| formula | symmetry | system | functional | remark | result |
|---|---|---|---|---|---|
| deprotonation of [HfF(OH)(H2O)5]²⁺ in water to give [HfF(OH)2(H2O)4]⁺ and H⁺ | - | - | LC-ωPBE-D3(BJ)/SMD//B3LYP-D4 with no outer waters and a literature proton hydration energy | the same calculation in ωB97M-V/SMD missed its lab check; the method's mean absolute error on like measurements is 4.1 log units | ionisation constant pKa at 25 °C 1.4 |
| single gas-phase pair of neutral C and S atoms | - | pair energy minus the sum of the isolated-atom energies, lowest state found | scalar-relativistic Hartree-Fock | not checked against measurements | interatomic potential energy U(r) at r = 0.8 Å 67.61 eV; interatomic potential energy U(r) at r = 0.9 Å 38.05 eV; interatomic potential energy U(r) at r = 1 Å 19.23 eV; interatomic potential energy U(r) at r = 1.1 Å 7.887 eV; interatomic potential energy U(r) at r = 1.2 Å 1.357 eV; interatomic potential energy U(r) at r = 1.3 Å -2.146 eV |
| polar orthorhombic HfO2 | Pca21, orthorhombic | Pd at an interstitial site | G0W0 from r2SCAN + r2SCAN relaxation energies | a lower state may be missing; less sure for a partly filled d or f shell; the host's gap may be too narrow; not converged with the cell's size; not checked against measurements | (2+/+) level relative to the valence band maximum 2.46 eV; (+/0) level relative to the valence band maximum 2.88 eV; (0/2−) level relative to the valence band maximum 4.93 eV |
| non-crystalline Nb2O5 | - | reaction Nb-O + H2O → Nb-OH + H-O of one molecule with one Nb-O bond, at a typical Nb–O–Nb linkage of 151°, breaking bond 1.91 Å, target Nb bonded to 5 O, leaving O to 2 Nb | PBE0-D3(BJ) on r2SCAN+rVV10 geometries | the same calculation in r2SCAN+rVV10 missed its lab check on reaction energies; a learned potential made the glass; other bonds change too; the search is unsure in glasses with a metal; the attacked bond doesn't fully break | overall reaction energy from the free gas molecule and guest-free glass to the product (negative if downhill) -0.27 eV |
| *CH3N(CH)CH2 → *CH3N(CH)CH + *H on the Al/Ir-terminated IrAl(110) facet | - | - | optB88-vdW//rev-vdW-DF2 | the same calculation in rev-vdW-DF2 missed its lab check | ETS − EIS, with the adsorbed reactant as initial state 0.95 eV |
| FeSi-type GaPd | - | r2SCAN lattice parameters and atomic positions | PBEsol + Boltzmann transport with a constant mean free path | the same calculation in r2SCAN missed its lab check | ordinary Hall coefficient for ωcτ ≪ 1 at 295 K (RH < 0 for electrons) 6.29 ×10⁻¹⁰ m³/C |
| wet-etch step in which aqueous HF2⁻ breaks the Si-Ge bond of the SiGe cluster model Si(GeH3)2(OH)-GeH3 | - | 3 additional explicit H₂O, etchant at 1 mol L⁻¹, associative reaction path | ωB97M-V/SMD//B3LYP-D4 | this method missed its lab check; the change with temperature is unreliable; ωB97M-V's barriers for Ge and SiGe are far above those from measured etch rates | largest free energy barrier at 80 °C measured from the reactants or any preceding minimum 76.2 kJ/mol; log₁₀(k_TST/s⁻¹) per bond (80 °C, [etchant] = 1 M) 1.6 |
| an isolated pair of neutral Li and Zr atoms | - | lowest electronic state found, spin-unrestricted | scalar-relativistic r2SCAN | - | net number of unpaired electrons at 2 Å 5; net number of unpaired electrons at 2.2 Å 3; net number of unpaired electrons at 2.4 Å 3 |
| reaction GeCl3(O2CH)(g) + e⁻ → GeCl2(O2CH)⁻(g, rearranged) + Cl(g) | - | - | r2SCAN-D4//ωB97X-D3(BJ) | not checked against measurements | reaction threshold energy from thermochemistry at 0 K -0.11 eV |
| corundum (Al2O3) | - | Y dopant on an Al site, electrically neutral, 1x10^20 defects/cc | PBEsol (partly with r2SCAN force constants) + T-matrix and Boltzmann transport | the same calculation in r2SCAN missed its lab check | mean phonon-defect scattering rate at 2 THz (mass perturbation only) 0.53 ns⁻¹; mean phonon-defect scattering rate at 3 THz (mass perturbation only) 4.0 ns⁻¹; mean phonon-defect scattering rate at 4 THz (mass perturbation only) 26 ns⁻¹; mean phonon-defect scattering rate at 6 THz (mass perturbation only) 170 ns⁻¹; mean phonon-defect scattering rate at 8 THz (mass perturbation only) 76 ns⁻¹; mean phonon-defect scattering rate at 12 THz (mass perturbation only) 37 ns⁻¹ |
| HCOOH* → HCOO* + H* on Mo(110) | - | - | rev-vdW-DF2 | not checked against measurements | ΔE of reaction with adsorbates at infinite separation -1.14 eV |
| wet-etch step in which aqueous OH⁻ breaks the Ge-Si bond of the SiGe cluster model GeH(SiH3)(OH)-SiH3 | - | 3 additional explicit H₂O, etchant at 1 mol L⁻¹, associative reaction path | DLPNO-CCSD(T)/CBS//B3LYP-D4 plus ωB97M-V/SMD solvation | this method missed its lab check; the change with temperature is unreliable; ωB97M-V's barriers for Ge and SiGe are far above those from measured etch rates | log₁₀(k_TST/s⁻¹) per bond (80 °C, [etchant] = 1 M) -1.9 |